compound & symmetry & method & result \\
\hline
AuInSe₂ & C2, #5 & r2SCAN+rVV10 & average Bader volume per Au atom 27.7 Å^3; average Bader volume per In atom 20.3 Å^3; average Bader volume per Se atom 28.6 Å^3 \\
SrPtAu11 & C2/m & r²SCAN & average Bader volume per Sr atom 18.0 Å^3; average Bader volume per Pt atom 18.1 Å^3; average Bader volume per Au atom 19.4 Å^3 \\
Rb₂SiTe₃O₁₂ & R3̄m, #166 & r²SCAN & average Bader volume per Rb atom 25.5 Å^3; average Bader volume per Si atom 2.5 Å^3; average Bader volume per Te atom 8.3 Å^3; average Bader volume per O atom 13.5 Å^3 \\
CaTiIr₂Si & I4̄m2, #119 & r²SCAN & average Bader volume per Ca atom 12.8 Å^3; average Bader volume per Ti atom 9.9 Å^3; average Bader volume per Ir atom 26.8 Å^3; average Bader volume per Si atom 13.4 Å^3 \\
CePdGa₆ & P4/mmm, #123 & r²SCAN & average Bader volume per Ce atom 22.3 Å^3; average Bader volume per Pd atom 19.8 Å^3; average Bader volume per Ga atom 17.9 Å^3 \\
Ba3Ru4Ga4 & I-43m & r²SCAN & average Bader volume per Ba atom 26.1 Å^3; average Bader volume per Ru atom 21.3 Å^3; average Bader volume per Ga atom 21.1 Å^3 \\
RaCuSF & P4/nmm, #129 & r²SCAN & average Bader volume per Ra atom 27.2 Å^3; average Bader volume per Cu atom 13.3 Å^3; average Bader volume per S atom 25.4 Å^3; average Bader volume per F atom 15.0 Å^3 \\
Ba2YMnTe5 & Cmc21 & r2SCAN+rVV10 & average Bader volume per Ba atom 28.1 Å^3; average Bader volume per Y atom 16.6 Å^3; average Bader volume per Mn atom 15.8 Å^3; average Bader volume per Te atom 45.3 Å^3 \\
BaSn2Sb2 & R-3m & r2SCAN+rVV10 & average Bader volume per Ba atom 29.7 Å^3; average Bader volume per Sn atom 39.4 Å^3; average Bader volume per Sb atom 42.4 Å^3 \\
Cs₂NiVS₄ & C2/c, #15 & r2SCAN+rVV10 & average Bader volume per Cs atom 36.8 Å^3; average Bader volume per Ni atom 12.8 Å^3; average Bader volume per V atom 9.6 Å^3; average Bader volume per S atom 31.7 Å^3 \\
YSc₂ZrO & P4/mmm, #123 & r²SCAN & average Bader volume per Y atom 19.0 Å^3; average Bader volume per Sc atom 15.4 Å^3; average Bader volume per Zr atom 37.5 Å^3; average Bader volume per O atom 13.0 Å^3 \\
GaNb₄Te₆Se₂ & Imm2, #44 & r2SCAN+rVV10 & average Bader volume per Ga atom 17.7 Å^3; average Bader volume per Nb atom 15.5 Å^3; average Bader volume per Te atom 33.6 Å^3; average Bader volume per Se atom 28.5 Å^3 \\
TaPd₅Zn & P4/mmm, #123 & r²SCAN & average Bader volume per Ta atom 12.8 Å^3; average Bader volume per Pd atom 16.9 Å^3; average Bader volume per Zn atom 11.6 Å^3 \\
LiMnIO₆ & P312, #149 & r²SCAN & average Bader volume per Li atom 3.6 Å^3; average Bader volume per Mn atom 6.7 Å^3; average Bader volume per I atom 8.5 Å^3; average Bader volume per O atom 13.6 Å^3 \\
Cu₆ZnSn & P6̄m2, #187 & r²SCAN & average Bader volume per Cu atom 12.4 Å^3; average Bader volume per Zn atom 12.6 Å^3; average Bader volume per Sn atom 16.9 Å^3 \\
Cu₂ZnSnS₄ & P4̄2c, #112 & r²SCAN & average Bader volume per Cu atom 13.9 Å^3; average Bader volume per Zn atom 13.2 Å^3; average Bader volume per Sn atom 18.6 Å^3; average Bader volume per S atom 24.8 Å^3 \\
ThRuHg & Cmcm, #63 & r²SCAN & average Bader volume per Th atom 22.1 Å^3; average Bader volume per Ru atom 20.3 Å^3; average Bader volume per Hg atom 25.3 Å^3 \\
C12H8CuI2N2O4 & P21/c & r2SCAN+rVV10 & average Bader volume per N atom 12.7 Å^3; average Bader volume per H atom 5.9 Å^3; average Bader volume per Cu atom 11.5 Å^3; average Bader volume per C atom 10.0 Å^3; average Bader volume per O atom 16.5 Å^3; average Bader volume per I atom 48.9 Å^3 \\
Lu₃Al₂ & P4₂/mnm, #136 & r²SCAN & average Bader volume per Lu atom 20.2 Å^3; average Bader volume per Al atom 28.8 Å^3 \\
TiMn₃Pt₁₂ & P4/mmm, #123 & r²SCAN & average Bader volume per Ti atom 8.6 Å^3; average Bader volume per Mn atom 9.6 Å^3; average Bader volume per Pt atom 16.8 Å^3 \\
Ti₃SiCN & P3̄m1, #164 & r²SCAN & average Bader volume per Ti atom 8.6 Å^3; average Bader volume per Si atom 20.2 Å^3; average Bader volume per C atom 12.3 Å^3; average Bader volume per N atom 11.4 Å^3 \\
Ca₇SiN₆ & Pbcn, #60 & r²SCAN & average Bader volume per Ca atom 13.1 Å^3; average Bader volume per Si atom 3.5 Å^3; average Bader volume per N atom 19.5 Å^3 \\
RuB₄ & Pmmn, #59 & r²SCAN & average Bader volume per Ru atom 13.0 Å^3; average Bader volume per B atom 6.8 Å^3 \\
Cu₃GeSe₄ & I4̄2m, #121 & r²SCAN & average Bader volume per Cu atom 14.7 Å^3; average Bader volume per Ge atom 16.6 Å^3; average Bader volume per Se atom 27.0 Å^3 \\